Simulation summary

Compound & Symmetry & Case & Theory & Remark & Result \\
\hline
Ru4Ni & Immm & (001) surface, 6.5 Å film & DFT (LDA) & doubtful: it includes the strain energy of another functional's geometry & surface energy per unit area 3.25 J/m² \\
GaAl$_{3}$Sb$_{4}$ & Pm, monoclinic & neutral missing gallium atom (v$_{\mathrm{Ga}}$), 32-atom host supercell, chemical potentials taken from the elemental phases & BLYP & doubtful: it includes the strain energy of another functional's geometry & E$_{f}$ 1.92 eV \\
IrPd$_{2}$Sn$_{4}$ & R$\bar{3}$m, rhombohedral & - & DFT-HSE06 & - & density of states within about 0.2 eV of the Fermi energy 0.283 states/eV per atom \\
HfTa$_{2}$Nb$_{5}$N$_{8}$ & P1, triclinic & neutral missing nitrogen atom (v$_{\mathrm{N}}$) (site 2 of 8), 32-atom supercell & PBEsol+DMFT & - & largest lasting magnetic moment of any d shell in the paramagnetic regime 0.067 Bohr magnetons; largest instantaneous d-shell magnetic moment 1.611 Bohr magnetons \\
Y$_{3}$PbC & Pm$\bar{3}$m, cubic & - & DFT-PBEsol & - & density of states within about 0.4 eV of the Fermi energy 0.433 states/eV per atom \\
Cd$_{2}$HgS$_{2}$Se & Imm2, orthorhombic & - & DFT-PBEsol & without LO-TO splitting & maximum zone-center phonon frequency (no LO-TO splitting) 271 cm-1 \\
Rb$_{2}$KAs & P6$_{3}$/mmc, hexagonal & neutral interstitial fluorine (F$_{\mathrm{i}}$), 32-atom host supercell, chemical potentials taken from the elemental phases & DFT-HSE06 & doubtful: it includes the strain energy of another functional's geometry & E$_{f}$ -4.30 eV \\
In$_{3}$GaAl$_{4}$As$_{8}$ & Pm, monoclinic & boron incorporated on the aluminum sublattice (B$_{\mathrm{Al}}$) (site 2 of 4), with 25% boron & DD-r²SCANH & - & theoretical maximum bandgap in the neighbourhood of the Fermi energy 1.222 eV; theoretical HOMO-LUMO gap 1.222 eV \\
GeSeTe & Pmm2, orthorhombic & sheet, 2-layer stack & HSE06+D3(BJ) & doubtful & vacuum work function 4.65 eV \\
Pd$_{5}$Se$_{2}$ & P$\bar{1}$, triclinic & iodine incorporated on the selenium sublattice (I$_{\mathrm{Se}}$), site fraction 1/8 & DFT-HSE06 & - & density of states within about 0.4 eV of the Fermi energy 0.420 states/eV per atom \\
Ni$_{3}$Sb & Pm$\bar{3}$n, cubic & - & WC & - & density of states within about 0.4 eV of the Fermi energy 1.232 states/eV per atom \\
LaPd4Ge2 & P42/mnm & Sn substituting for Ge, 1 in 8 & HISS & - & density of states within about 0.4 eV of the Fermi energy 0.405 states/eV per atom \\
NaLi4NBr2 & R-3m & (11-20) surface, 5.7 Å film & DFT-r2SCAN & - & surface energy per unit area 0.31 J/m² \\
B5P2AsSb2 & Imm2 & (010) surface, 6.8 Å film & HISS & - & valence band maximum below the vacuum level 5.53 eV \\
MgGa2SiN4 & I-42m & Cd substituting for Ga, 1 in 10 & MS0 & - & total magnetization of the cell 1 Bohr magnetons; maximum local spin moment 0.133 Bohr magnetons \\
SrIrSi (001) surface & P2$_{1}$3, cubic & 12.9 Å thick film & DFT-r2SCAN & - & vacuum work function 2.84 eV \\
V$_{4}$SnC$_{2}$Se (11$\bar{2}$0) surface & P$\bar{6}$m2, hexagonal & 4.6 Å thick film & DFT-HSE06 & - & vacuum work function 4.21 eV \\
Co$_{3}$Ni$_{2}$ (11$\bar{2}$0) surface & R$\bar{3}$m, rhombohedral & 3.7 Å thick film & MEAM (force field) & - & surface energy per unit area 2.02 J/m² \\
InAl$_{4}$PAs$_{4}$ (010) surface & Cm, monoclinic & 8.1 Å thick film & DFT (LDA) & - & valence band maximum below the vacuum level 5.44 eV \\
MgZn2Te3 & Cc & (010) surface, 19.8 Å film & HSE12s & - & electron affinity 3.15 eV \\
Ba$_{4}$SiCl$_{4}$ (010) surface & C2/m, monoclinic & 9.3 Å thick film & r²SCAN+D3(BJ)-ATM & - & electron affinity 1.64 eV \\
Li4ScIn3Te8 & C2/m & - & DFT-HSE06 & - & mixing energy relative to LiScTe$_{2}$ and LiInTe$_{2}$ in the Pnnm structure 8.937 meV/atom \\
Co4Ag4CuRu3 & Cm & - & DFT-HSE06 & - & magnetic moment per atom 1.14 μB/atom \\
InGa3PAs3 & R3m & (11-20) surface, 10.1 Å film & r²SCAN+D4 & - & surface energy per unit area 0.76 J/m² \\
Co$_{3}$PdNi$_{6}$ (010) surface & P2$_{1}$/m, monoclinic & 3.5 Å thick film & EAM (force field) & - & surface energy per unit area 1.91 J/m² \\
Mg$_{2}$Ta$_{2}$Ir$_{3}$ & R$\bar{3}$m, rhombohedral & ruthenium incorporated on the iridium sublattice (Ru$_{\mathrm{Ir}}$) (11-fold site), site fraction 1/12 & DFT-HSE06 & - & substitution energy 0.83 eV \\
Ca$_{6}$PdSb$_{2}$ & P$\bar{6}$2m, hexagonal & arsenic incorporated on the antimony sublattice (As$_{\mathrm{Sb}}$), site fraction 1/6 & DFT-PBEsol & - & density of states within about 0.4 eV of the Fermi energy 0.592 states/eV per atom \\
Ti4P3 & I-43d & neutral P-on-Ti antisite, 28-atom cell & rVV10 & - & density of states within about 0.4 eV of the Fermi energy 0.654 states/eV per atom \\
Ba2Cu3BiO6 & P4/mmm & (101) surface, 3.7 Å film & DFT-r2SCAN & - & theoretical bandgap energy 0.00 eV \\
omega-phase titanium & - & substitutional aluminum (Al$_{\mathrm{Ti}}$) (14-fold site), site fraction 1/36 & r²SCAN+D3(BJ)-ATM & - & density of states within about 0.4 eV of the Fermi energy 0.969 states/eV per atom \\
RbCrI3 & C2/m & (100) surface, 6.8 Å film & DFT-HSE06 & - & magnetic moment per atom 0.80 μB/atom \\
CuC$_{4}$NH$_{3}$I & P$\bar{1}$, triclinic & sheet, thickness 1 layer & rev-vdW-DF2 & - & electron affinity 3.84 eV \\